{"compound": "amorphous Al2O3 with 7.2×10¹⁴ F atoms/cm²", "system": "reaction Al(NH3)* + NH3(g) → Al(NH3)2* at a top Al atom (originally bonded to 2 O and 2 F), 1.11 nm² cell", "method": "RPBE//r2SCAN+rVV10", "remark": "not checked against measurements; a state may be metastable; one patch of a glass that a learned potential made; the surface is metastable, as it has a lower form", "reaction energy of the ligand uptake step [eV]": -0.81}